Calculated properties

underdense amorphous InGaZnO4 of density 5.53 g/cm³, O atom (bonded to 2 In and 2 Ga; 3.42 Å from the defect) at an O vacancy holding one H (charge -1; as H on metal; the missing O was bonded to 2 In and 1 Ga; nearest metals In at 1.4 Å, In at 2.1 Å, Ga at 2.7 Å, Ga at 3.2 Å and Zn at 3.2 Å)
functional: LAK on r2SCAN geometries
remark: such values missed their lab check; a learned potential made the glass; it may ionize in a larger cell; metals trap two of the electrons, and in HSE06 such forms are almost never as stable as charge +1
NQCC C_Q for ¹⁷O: -3.01 MHz

amorphous In-Ga-Zn oxide (In:Ga:Zn = 5:1:3), O atom (bonded to 3 In and 1 Ga at 1.88 to 2.25 Å), defect-free, quenched sample 2
functional: r2SCAN with semicore states
remark: such values missed their lab check; a learned potential made the glass
NQCC C_Q for ¹⁷O: 2.26 MHz

non-crystalline In-Ga oxide of metal composition In:Ga = 3:1, O atom (bonded to 1 In and 3 Ga at 1.90 to 2.50 Å), defect-free, quenched sample 2
functional: LAK on r2SCAN geometries
remark: such values missed their lab check; a learned potential made the glass
NQCC C_Q for ¹⁷O: 4.28 MHz

amorphous oxide with a metal composition of In:Ga:Zn = 4:1:1, O atom (bonded to 3 In at 2.05 to 2.15 Å), defect-free, quenched sample 2
functional: HSE06 on r2SCAN geometries
remark: such values missed their lab check; a learned potential made the glass
NQCC C_Q for ¹⁷O: 5.42 MHz

amorphous oxide with a metal composition of In:Ga:Zn = 1:3:2, O atom (bonded to 2 In and 1 Ga at 1.84 to 2.16 Å), defect-free, quenched sample 3
functional: DFT-r2SCAN
remark: such values missed their lab check; a learned potential made the glass
NQCC C_Q for ¹⁷O: 5.39 MHz
electric-field-gradient (EFG) asymmetry η: 0.77

amorphous oxide with a metal composition of In:Ga:Zn = 3:1:1, O atom (bonded to 2 In and 1 Ga; 2.62 Å from the defect) at an O vacancy (charge +2; the missing O was bonded to 1 In and 2 Ga; nearest metals Ga at 2.0 Å, In at 2.1 Å, Ga at 2.3 Å, Zn at 2.7 Å and In at 3.4 Å)
functional: DFT-r2SCAN
remark: such values missed their lab check; a learned potential made the glass
NQCC C_Q for ¹⁷O: 4.22 MHz
electric-field-gradient (EFG) asymmetry η: 0.65

amorphous oxide with a metal composition of In:Ga:Zn = 1:1:4, O atom (bonded to 1 In and 3 Zn; 3.81 Å from the defect) at an O vacancy holding one H (charge +1; as H on metal; the missing O was bonded to 1 In, 1 Ga and 1 Zn; nearest metals In at 1.8 Å, Zn at 2.5 Å, Ga at 2.6 Å, In at 3.2 Å and Zn at 3.4 Å)
functional: DFT-r2SCAN
remark: such values missed their lab check; a learned potential made the glass; the sign means little, as η is near 1
NQCC C_Q for ¹⁷O: -2.49 MHz
electric-field-gradient (EFG) asymmetry η: 0.92

amorphous oxide with a metal composition of In:Ga:Zn = 4:2:3, O atom (bonded to 2 In and 2 Zn; 2.77 Å from the defect) at an O vacancy (charge 0; the missing O was bonded to 2 In and 1 Ga; nearest metals Ga at 1.4 Å, In at 1.8 Å, In at 2.3 Å, Zn at 2.7 Å and Zn at 3.4 Å)
functional: LAK on r2SCAN geometries
remark: such values missed their lab check; a learned potential made the glass
NQCC C_Q for ¹⁷O: 2.03 MHz

amorphous oxide with a metal composition of In:Ga:Zn = 1:1:2, O atom (bonded to 1 In and 3 Zn at 2.01 to 2.11 Å), defect-free, quenched sample 4
functional: LAK on r2SCAN geometries
remark: such values missed their lab check; a learned potential made the glass
NQCC C_Q for ¹⁷O: -3.14 MHz

non-crystalline In-Zn oxide of metal composition In:Zn = 5:1, O atom (bonded to 2 In and 1 Zn; to 3 In and 1 Zn without the defect; 2.62 Å from the defect) at an O vacancy (charge 0; the missing O was bonded to 4 In; nearest metals In at 2.1 Å, In at 2.2 Å, In at 2.6 Å, In at 2.7 Å and Zn at 3.3 Å)
functional: HSE06 on r2SCAN geometries
remark: such values missed their lab check; a learned potential made the glass; the structure isn't a minimum in HSE06
NQCC C_Q for ¹⁷O: 3.72 MHz

amorphous oxide with a metal composition of In:Ga:Zn = 1:3:6, O atom (bonded to 4 Zn at 1.94 to 2.05 Å), defect-free, quenched sample 3
functional: HSE06 on r2SCAN geometries
remark: such values missed their lab check; a learned potential made the glass
NQCC C_Q for ¹⁷O: -2.89 MHz

non-crystalline In-Zn oxide of metal composition In:Zn = 1:3, O atom (bonded to 1 In and 3 Zn; 2.75 Å from the defect) at an O vacancy holding one H (charge +1; as H on metal; the missing O was bonded to 1 In and 3 Zn; nearest metals In at 1.9 Å, Zn at 2.0 Å, Zn at 2.0 Å, Zn at 2.3 Å and Zn at 3.4 Å)
functional: DFT-r2SCAN
remark: such values missed their lab check; a learned potential made the glass; includes a lasting rearrangement of the glass
NQCC C_Q for ¹⁷O: 4.13 MHz
electric-field-gradient (EFG) asymmetry η: 0.78